We ran r2SCAN+rVV10 on rev-vdW-DF2 geometries on an ordered monolayer of the carboxylic acid C12H22O2 (R-COOH → RCOO* + H*, R = undec-10-enyl, H* on a surface anion) on clean monoclinic WO₃(001) (remark: this kind of calculation missed its lab check; at one density or more, protons moved, so the layer isn't quite the equation's product) and found that its most favorable packing density by energy per molecule (1.84 or 3.69) is 3.69 molecules/nm².

We ran optB88-vdW//rev-vdW-DF2 on the reaction Rh(CH3C(O)CHC(CH2)O)(acac)2* → Rh(acac)2* + CH3C(O)CHC(CH2)O* on Rh(111) precovered with 23.5 B per nm² (1.57 nm² cell, acac: acetylacetonate) (remark: this method puts whole depositions too far uphill; the surface itself rearranges; the layer rearranges into a lower form than its reference; the layer rearranges into a higher form than its reference, and a lower one may exist; the layer has a lower arrangement that the search missed; the search may have missed a lower arrangement of the layer) and found that its reaction energy at infinite separation of the adsorbed species is -2.83 eV.

When rhombohedral (R3m) InGaZnO₄ in which 6.25% of the In is replaced by Pb ([Pb] = 7.7×10²⁰ cm⁻³) (ordered uncharged dopants in a crystal with separate gallium and zinc layers, r2SCAN-optimized lattice of the undoped material, spin-orbit effects ignored) is calculated with TASK on r2SCAN geometries (remark: not checked against measurements), the calculated mean energy of the minority-spin Pb s level in the gap (above the valence band edge) is 2.17 eV, the calculated bottom of the minority-spin Pb s level in the gap (above the valence band edge) is 1.96 eV, the calculated top of the minority-spin Pb s level in the gap (above the valence band edge) is 2.21 eV, the filling of the minority-spin Pb s level in the gap is 0.0 % and the share on Pb of the minority-spin Pb s level in the gap is 36 %.

We ran harmonic transition-state theory on rev-vdW-DF2 on the reaction Ir(MeCp)(cod)* → Ir(cyclo[C(CH2)CHCHCHCH])(cod)* + H* on Ir(211) precovered with 7.7 CO per nm² (1.82 nm² cell, cod: 1,5-cyclooctadiene) (remark: this method missed its lab check on clean surfaces' barriers; any barrier to entering the layer is left out; may be too fast, as any rise to the separated fragments isn't counted) and found that its log10 of the reactive sticking coefficient at 300 °C, neglecting site blocking by the layer is 0.0.

We ran RPBE//rev-vdW-DF2 on the reaction Ni(cyclo[CCHCHCHCH])(Cp)* → Ni(Cp)* + cyclo[CCHCHCHCH]* on Al-terminated Ni2Al3(10-11) (remark: this method puts whole depositions too far uphill) and found that its reaction energy at infinite separation of the adsorbed species is -0.94 eV.

We ran r2SCAN+rVV10 on the reaction O(surface) + 2 HBr(g) → 2 Br(surface) + H2O(g) on tetragonal SrTiO₃(001) (TiO₂ termination), clean at the outset, after O→Br exchange of 5.0 O per nm² with 2 Br per O removed (surface area of 1.21 nm² per cell) (remark: not checked against measurements; a rebuilt layer, which a real surface needn't reach) and found that its integral reaction energy at this coverage, averaged from zero coverage is -1.48 eV and its coverage-averaged reaction energy, 2.5 nm⁻² → this coverage is -0.94 eV.

When a neutral Y atom on Ga's site in bare GaN(11-20) surface (A = 1.14 nm² per surface cell) is calculated with r2SCAN+rVV10, the average Y–host bond length in the topmost atomic layer is 2.18 Å, the average bond distance ⟨r⟩ to the surrounding host atoms for Y in the second atomic plane is 2.21 Å, the bond length averaged over all bonds from a third-atomic-layer Y atom to the host lattice is 2.20 Å, the mean length of the Y atom's bonds to the host in the fourth atomic layer is 2.19 Å and the mean Y–host nearest-neighbor distance in the fifth atomic layer is 2.19 Å.

We ran HSE06 on r2SCAN geometries on a Zn atom (bonded to 4 O; 3.82 Å from the defect) at an O vacancy (charge +2; the missing O was bonded to 3 In and 1 Zn; nearest metals Zn at 2.1 Å, In at 2.2 Å, In at 2.4 Å, In at 2.6 Å and In at 3.5 Å) in amorphous 2:1:3 indium-gallium-zinc oxide (remark: such values missed their lab check; a learned potential made the glass; includes a lasting rearrangement of the glass) and found that its ⁶⁷Zn C_Q is -22.0 MHz.

When the reactant complex of the gas-phase protolysis Hf(CH3O)3(NH2) + NH3 → Hf(CH3O)2(NH2)2 + CH3OH (singlet) is calculated with PW6B95-D3(BJ)//ωB97X-D3(BJ) (remark: not checked against measurements), the enthalpy at 298 K with respect to the infinitely separated reactants is -52.9 kJ/mol.

When the formation of W(OH)BrF₄ from WOF₄ and HBr via gas-phase addition is calculated with transition-state theory with Eckart tunneling on CCSD(T)//ωB97X-D3(BJ) (remark: not checked against measurements; may be far slower at low pressure; its basis overbinds saddles with such heavy atoms, so the barrier is probably too low), the base-10 logarithm of the limiting high-pressure rate constant k∞ in cm³ molecule⁻¹ s⁻¹ at 100 °C is -26.0, the base-10 logarithm of the limiting high-pressure rate constant k∞ in cm³ molecule⁻¹ s⁻¹ at 200 °C is -23.3, the base-10 logarithm of the limiting high-pressure rate constant k∞ in cm³ molecule⁻¹ s⁻¹ at 300 °C is -21.5 and the base-10 logarithm of the limiting high-pressure rate constant k∞ in cm³ molecule⁻¹ s⁻¹ at 400 °C is -20.2.

When H* + SiCH₃* → Si* + CH₄* on Pt(111) is calculated with rev-vdW-DF2 (remark: not checked against measurements), the reaction energy at infinite separation of the adsorbed species is 0.80 eV.

We ran LDA on SrHfO₃ perovskite containing 1 strontium vacancy and 1 oxygen vacancy per 8 formula units (most stable configuration found, stress-free, Pm symmetry, pseudocubic setting (a ≤ b ≤ c)) (remark: the same calculation in r2SCAN+rVV10 missed its lab check) and found that its soft-mode fraction of the ionic dielectric constant along c is 0.16.

When H_i near the Si₃N₄/GaN interfaces (polar faces of GaN) (1.0 Å from interface 1 into the amorphous Si₃N₄ layer, Ga-polar GaN(0001) in contact with a-Si₃N₄, +1 charge state bonded to 1 N, -1 charge state bonded to 1 Si) is calculated with r²SCAN (remark: one site in one model; the defect moves or rebonds away from this site; the same calculation in HSE06 missed its lab check), the +1/-1 CTL relative to the GaN VBM is 2.23 eV.

We ran PBE0-D3(BJ) on r2SCAN+rVV10 geometries on one CO2 molecule in non-crystalline GeSe₂ (most stable site in a single supercell, center 2.96 Å from the nearest unperturbed host atom, shortest guest–host distance d(O–Se) = 3.05 Å) (remark: not checked against measurements; a learned potential made the glass) and found that its ΔE_sol (free gas → dissolved state, negative if exothermic) is -0.28 eV.

We ran optB88-vdW//rev-vdW-DF2 on RuCl₄* → RuCl₃* + Cl* on Ru(0001) precovered with 5.9 Cl/nm² (in-plane cell area 1.02 nm²) (remark: the same calculation in rev-vdW-DF2 missed its lab check on clean surfaces' barriers; an adsorbed state may be short-lived; the barrier may be too high, as the path starts above the reactants' lowest state; only an estimate, as no saddle converged) and found that its intrinsic activation energy of the surface step, from the adsorbed reactant is 0.58 eV.

When the band of the Si-O stretch of O bonded to Hf and Si (mixed with the Hf-O stretch of O bonded to Hf and Si; one mode per cell) at the reacting site before the step O-HfCl3* + H2 → O-HfHCl2* + HCl (earlier: HfCl4 binds at O-H and loses Cl as HCl) on Q³ α-cristobalite SiO₂(101) surface (4.9 SiOH nm⁻²) (in-plane cell area of 1.6 nm²) is calculated with HSE06-D3(BJ) (remark: such values missed their lab check in r2SCAN+rVV10), the harmonic frequency ω is 1038 cm-1.